DFT results

With r2SCAN on r2SCAN+rVV10 geometries, we obtain for a C atom (in C6H17HfN2; bonded to 3 H and N; one of 2 alike) of the adsorbed product of the step O-Hf(NEtMe)3* → O-HfH(NEtMe)2* + MeN=CHMe (earlier: Hf(NEtMe)4 binds at O-H and loses NEtMe as HNEtMe) on OH-terminated m-HfO2(-111) (terminal OH: 2.3 nm⁻², bridging OH: 2.3 nm⁻²) (0.76 nm⁻² coverage) (remark: the product may have lower forms) a ground-state Bader charge of C of 0.41 e, a QTAIM charge of C in the presence of the core hole, including the hole's charge of -0.73 e, a screening electrons gained by the adsorbate with the core hole (Bader count, which overstates charge transfer) of 0.18 and an initial-state ΔBE(C 1s) range across like atoms (max − min) of 0.08 eV.

Calculations on gaseous AsO(OH)2⁻ (singlet, anion of: dihydroxooxoarsenic) with ωB97X-D3(BJ) yield a q_Hirshfeld(As) of 0.18 e, a Hirshfeld charge on the terminal O atom bonded to the central As of -0.60 e and a Hirshfeld charge per hydroxo ligand of -0.29 e.

With DD-PBE0 on HSE06 geometries, we obtain for the oxygen-oxygen pair (O_i–O_i) in alpha-Al2O3 in R-3c (charge -1, spin 1/2, about C1 symmetry, nucleus: O with 3 Al at 1.82 to 1.92 Å and 1 O at 1.90 Å, part of the defect, 1.9 Å from the atom with the most spin) (remark: this charge is never the stable one) an isotropic ¹⁷O HFCC of -61.6 MHz, an A_dip(¹⁷O) (A∥ = A_iso + 2A_dip) of -79.7 MHz, a quadrupolar coupling constant χ of oxygen-17 of -5.78 MHz and an atomic spin population (Voronoi partitioning) of 0.447 electrons.

With RPBE ΔSCF on r2SCAN+rVV10 geometries, we obtain for a C atom (in C2H5; bonded to 2 H and C, and to Ir of the surface) of reacted ZnEt2 (split into C2H5Zn (on Ir) and C2H5 (on Ir)) on bare Ir(111) (coverage 0.98 per nm²) (remark: not checked against measurements; other products may be lower) a core-level C 1s binding-energy shift (relative to C bonded to 2 H, C and Zn in gaseous ZnEt2, after adding the adsorbate-free surface's work function) of -1.13 eV.

With harmonic transition-state theory on RPBE//rev-vdW-DF2, we obtain for H loss from SiHBr3* to give SiBr3* and H* on the Si-terminated (210) facet of TiSi (axis convention b < c < a) (remark: it probably has a faster way to split) a log10 of the forward rate coefficient in s⁻¹ at 200 °C of 12.6, a log10 of the forward rate coefficient in s⁻¹ at 300 °C of 12.6, a log10 of the forward rate coefficient in s⁻¹ at 400 °C of 12.6, a log10 of the reverse rate coefficient in s⁻¹ per surface site at 300 °C, for unit coverages of the reacting species of 9.1 and a log₁₀ of the surface reaction probability per collision from the gas phase at 300 °C of -0.7.

Calculations on nickel in an interstitial position (Ni_i) in Ti2N in P42/mnm with DFT (r2SCAN) (remark: not checked against measurements) yield an E_sol(Ni) vs. bulk Ni of 2.55 eV.

Calculations on the reaction [C4H10O3P]H* + Hf(NMe2)4 → [C4H10O3P]Hf(NMe2)3* + HNMe2 (Hf(NMe2)4 = tetrakis(dimethylamido)hafnium) at a full inhibitor layer of butylphosphonic acid (bound by BuPO3H2 → PC4H10O3* + ½ H2; 5.7 per nm²) on bare ruthenium(0001) (surface cell area 1.57 nm², p = 10 Pa) with transition-state theory on r2SCAN+rVV10 (remark: not checked against measurements; a lower path may exist; from a constrained structure, not a true saddle; the reference layer relaxed to a lower form; with estimated vibrations) yield an activation energy for reaction out of the adsorbed state from the Arrhenius equation at 250 °C of 5.53 eV, a log₁₀ of the Arrhenius prefactor for the surface reaction starting from the adsorbed state, in s⁻¹, at 250 °C of 8.6, a log10(k/s⁻¹) from the adsorbed state at 250 °C of -44.7 and a base-10 logarithm of the reactive sticking coefficient, 250 °C of -57.3.

With r2SCAN+rVV10, we obtain for adsorbed SiH2 on unpassivated Ge(100) with a p(2×2) buckled-dimer reconstruction (adsorbed without dissociation, 0.78/nm²) a min. d(Si–Ge), adsorbate Si to surface Ge of 2.36 angstrom and a largest change in Si-H bond length on adsorption of -0.038 angstrom.

With DFT (r2SCAN), we obtain for Al-doped 4H-SiC (P6₃mc, 3.0×10²¹ cm⁻³, 6.25% of Si sites substituted) (neutral dopants periodically arranged on hexagonal sites (4 C neighbors, symmetry 3m), undoped lattice constants from r2SCAN, SOC omitted) (remark: not checked against measurements) a calculated undoped host band gap of 2.605 eV.

Calculations on the gas-phase dissociative electron attachment e⁻ + ReO3Me → ReO2Me + O⁻ with r2SCAN-D4//ωB97X-D3(BJ) (remark: not checked against measurements) yield a thermodynamic threshold energy at 0 K of 5.44 eV.

With DFT (r2SCAN), we obtain for an O atom (bonded to 1 In, 1 Ga and 1 Zn; 1.68 Å from the defect) at interstitial H (charge +1; as a hydroxyl; nearest metals In at 2.5 Å, In at 2.5 Å, Zn at 2.6 Å, In at 2.7 Å and In at 2.7 Å) in a-InGaZnO4 at a low density of 4.75 g/cm³ (remark: such values missed their lab check; a learned potential made the glass) a C_Q(¹⁷O) of 4.61 MHz and a η (EFG) of 0.24.

Calculations on the gas-phase reaction NbI3 → NbI2 + I with ωB97M-V//PBE0-D3(BJ) (remark: not checked against measurements) yield a reaction enthalpy at 298 K of 269.2 kJ/mol.

Calculations on zinc at the tungsten position (ZnW) in tungstenite (WS2) in P63/mmc with hybrid DFT (HSE06) yield a shortest Zn–S separation, defect charge 0 of 2.47 angstrom, an off-center displacement of Zn (charge state 0) of 0.12 angstrom, a shortest Zn–S separation, defect charge -1 of 2.46 angstrom and an off-center displacement of Zn (charge state -1) of 0.07 angstrom.

Calculations on Sb ad-cluster of 4 atoms on Cu(111) (lowest total energy among the structures sampled, no cluster-surface reaction) with RPBE (remark: the same calculation in r2SCAN+rVV10 missed its lab check) yield a binding energy per atom relative to isolated adatoms (positive = bound) of 0.26 eV, a binding energy of one atom to the rest of the adsorbed cluster, relative to an isolated adatom (positive if bound) of 0.28 eV, an Eb/n relative to isolated gas-phase atoms (positive = bound) of 2.85 eV and a dissociation energy into adsorbed 2-atom and 2-atom clusters of 0.49 eV.

With transition-state theory on ωB97M(2)//PBE0-D3(BJ), we obtain for the gas-phase reaction SiMe2(NMe2)2 + HF → SiMe2F(NMe2) + HNMe2 (remark: not checked against measurements; the barrier from the reactants' complex may be much higher) a log10 of the pseudo-first-order rate constant in s⁻¹ at 100 Pa of co-reactant and 200 °C of 0.8, a log10 of the pseudo-first-order rate constant in s⁻¹ at 100 Pa of co-reactant and 300 °C of 1.0 and a log10 of the pseudo-first-order rate constant in s⁻¹ at 100 Pa of co-reactant and 400 °C of 1.2.

With HSE06 on r2SCAN+rVV10 geometries, we obtain for polar orthorhombic ZrO2 with Ge substituting for 6.25% of the cations ((111) thin film, -2% epitaxial strain, one Zr30Ge2O64 SQS supercell, lowest unconstrained path found for ferroelectric switching of 32 f.u.) a calculated bandgap (at the transition state) of 5.48 eV.

Calculations on an O atom (neighbours Zn at 1.93 Å (which has 4 O), Zn at 1.97 Å (4 O), Ga at 1.99 Å (3 O), Zn at 2.28 Å (5 O); 2.59 Å from the defect) at an O vacancy (charge +1; the missing O was bonded to 1 Ga and 2 Zn; nearest metals Ga at 1.7 Å, Zn at 2.0 Å, Zn at 2.3 Å, Ga at 3.2 Å and Ga at 3.5 Å) in Ga-Zn-O in the amorphous phase (Ga:Zn at. ratio 1:2) with HSE06 on r2SCAN geometries (remark: not checked against measurements; a learned potential made the glass; this form is never the stable one in HSE06) yield a contact hyperfine parameter for O-17 of -59.3 MHz, a smallest-magnitude principal value of the ¹⁷O hyperfine tensor of -47.1 MHz, a principal ¹⁷O hyperfine coupling constant of intermediate magnitude of -47.2 MHz and a ¹⁷O HFC tensor principal value of greatest magnitude of -83.6 MHz.

Calculations on the aqueous cleavage of the Ti-N bond of Ti(OOH)(OH)2-NHTi(OH)3 (a cluster model of titanium nitride in peroxide) by H3PO4 (pathway with the entering group first bound to the metal, at 1 M etchant with 3 more explicit waters) with ωB97M-V/SMD//B3LYP-D4 (remark: this method missed its lab check; the change with temperature is unreliable; the metal has fewer neighbors than in many solids, so may react far more easily than its film; the metal may hold too few waters; ωB97M-V's barriers on metals are below measured ones; forms with a further bridge, which can be much lower, were left out) yield a ΔG‡ at 80 °C (maximum rise in G from the reactants or any prior minimum) of 38.4 kJ/mol, a base-10 logarithm of the per-bond Eyring rate in s⁻¹ at 80 °C and an etchant concentration of 1 mol L⁻¹ of 7.2, a ΔG‡ at 160 °C (maximum rise in G from the reactants or any prior minimum) of 56.7 kJ/mol and a base-10 logarithm of the per-bond Eyring rate in s⁻¹ at 160 °C and an etchant concentration of 1 mol L⁻¹ of 6.1.

Calculations on CH2 on clean CoSi2(111) with a Si-Co-Si trilayer termination (adsorbed without dissociation, 0.91/nm²) with vdW-DF2 (remark: not checked against measurements) yield an E_ads (negative for stable adsorption) of -3.88 eV.

Calculations on near-interface W_Ga in a-SiO2/a-InGaZnO4 (model 2) (4.0 angstroms inside the InGaZnO4 (amorphous) from interface 1) with TASK (remark: one site in one model; shallow levels aren't counted; includes a wider rearrangement of the stack) yield a stable defect charge from VBM to CBM of amorphous InGaZnO4 of 3 e.

With r2SCAN-D4//PBE0-D3(BJ), we obtain for the gas-phase reaction WHF3 → WF2 + HF (remark: not checked against measurements; the saddle lies below the separated products) a HTS − H_reactants at 298 K, single step of 273.4 kJ/mol.

With scalar-relativistic PBE0, we obtain for the sodium–arsenic neutral-atom pair in isolation (energies in the center-of-mass system, classical scattering by the repulsive branch of the lowest state identified) (remark: not checked against measurements) a momentum-transport cross section for collisions at 100 eV of 2.91 Å², a momentum-transport cross section for collisions at 300 eV of 1.72 Å², a momentum-transport cross section for collisions at 1000 eV of 0.837 Å² and a momentum-transport cross section for collisions at 3000 eV of 0.380 Å².

With G₀W₀@r2SCAN + r2SCAN relaxation energies, we obtain for boron in an interstitial position (B_i) in HfZrO4 in Cmmm (remark: a lower state may be missing; an unsure finite-size correction; the carriers may be the host's own; a charge may not be stable; the host's gap may be too narrow; the carriers probably lie mostly on the host's atoms; not converged with the cell's size; not checked against measurements) a (4−/5−) CTL above the VBM of 5.12 eV.

With rev-vdW-DF2, we obtain for H2S on bare t-W2N(001) (β-Mo2N structure type) (adsorbed without dissociation, 0.68/nm²) (remark: the same calculation in r2SCAN+rVV10 missed its lab check; the clean slab may have lower forms; the surface is metastable, as it has a lower form; at best metastable, as a reacted form is lower in r2SCAN+rVV10; a bond of the surface opens) an E_ads (negative for stable adsorption) of -1.08 eV.

Calculations on polar orthorhombic HfO2 with Ce substituting for 25% of the cations (stress-free, Hf24Ce8O64 SQS supercell, one configuration) with r2SCAN+rVV10 yield an effective coordination number (ECN) of Ce of 6.8, a mean bond length at Ce sites of 2.274 angstrom, an effective coordination number (ECN) of Hf of 6.7, a mean bond length at Hf sites of 2.140 angstrom, an effective coordination number (ECN) of O of 3.3 and a mean bond length at O sites of 2.164 angstrom.

Calculations on the gas-phase dissociative electron attachment e⁻ + SnH(NMe2) → Sn(NMe2)⁻ + H with CCSD(T)//ωB97X-D3(BJ) (remark: not checked against measurements) yield a thermodynamic threshold energy at 0 K of 2.06 eV.

Calculations on an isolated slab with 6 metal-atom layers built from bulk P42/nmc ZrO2 in the (001) orientation (indexing cell 3.6 Å × 3.6 Å × 5.2 Å, NH3 uptake of 1 per 26 Å² per side) with PBEsol on r2SCAN+rVV10 geometries (remark: not checked against measurements) yield a parent-crystal ΔE vs. bulk monoclinic (P21/c) of 78.7 meV per cation.

Calculations on the aqueous cleavage of the Si-O bond of Si(OH)-O at a corner of the prism Si6O9, on the edge between its two triangles, whose other corners bear H (a cluster model of SiO2) by HF2⁻ (3 further explicit waters, etchant at 1 mol/L, associative path) with ωB97M-V/SMD//B3LYP-D4 (remark: this method missed its lab check) yield a ΔG‡ at 25 °C (maximum rise in G from the reactants or any prior minimum) of 52.6 kJ/mol, a base-10 logarithm of the per-bond Eyring rate in s⁻¹ at 25 °C and an etchant concentration of 1 mol L⁻¹ of 3.6 and a dilute-limit log k at 25 °C (k = second-order Eyring rate constant per bond in M⁻¹ s⁻¹) of 3.6.

Calculations on the aqueous-phase reaction between H2O2 and Si(OH)3(SiH3) forming H2O and Si(OH)3(OSiH3) (undissociated solutes at 1 mol L⁻¹ in pure water, no explicit solvent molecules) with LC-ωPBE-D3(BJ)/SMD//B3LYP-D4 (remark: checked against only a few measurements) yield a free energy of reaction ΔGr (T = 25 °C) of -535.5 kJ/mol.

Calculations on the gas-phase reaction Al(CH3CH2CH2CH2)(CH3)2 → Al(C2H5)(CH3)2 + C2H4 with PBE0-D3(BJ) (remark: not checked against measurements) yield a reaction enthalpy at 298 K of 119.4 kJ/mol and an entropy of reaction at 298 K and 1 bar of 178 J/(mol K).

With HSE06-D3(BJ)//r2SCAN+rVV10, we obtain for the etch step (*CH2)(*O)2SiF + HF(g) + NH3(g) → (*CH2)(*O)SiF2 + *OH + NH3(g) (HF breaking the Si-O back bond, with NH3 as the proton's relay; CH2 in place of one of the site's O neighbours) on hydroxylated (101) face of α-cristobalite (SiO2) bearing 4.9 Q³ silanols per nm² (1.63 nm² surface cell) (remark: r2SCAN+rVV10 missed its lab check on barriers; a better way to the gas may need less; a lower adsorbed state, with the proton already passed, may exist) an overall reaction barrier, taken as the greatest climb from any state to a later one on the energy profile including desorption of 1.75 eV.

Calculations on an ordered monolayer of the carboxylic acid C5H10O2 (R-COOH → RCOO* + H*, R = butyl, H* on a surface anion) on bare Cu2O(111) with r2SCAN+rVV10 on rev-vdW-DF2 geometries (remark: not checked against measurements; a non-stoichiometric surface may be more stable; a small difference, which magnifies errors; at one density or more, not every molecule is bonded to the surface; at one density or more, protons moved, so the layer isn't quite the equation's product; at one density or more, includes a rearrangement of the surface) yield a reaction energy per additional molecule as coverage goes from 3.23 to 4.84 nm⁻² (negative if favourable) of -1.1 eV.